cubic Cs2NaCdF6 (cesium sodium cadmium fluoride) in Fm-3m, under 4 GPa pressure | hybrid DFT (HSE06) | average volume per atom 17 Å³/atom
orthorhombic Hf-Mn-Ni compound Hf2MnNi in Immm | WC | calculated bandgap 0.0 eV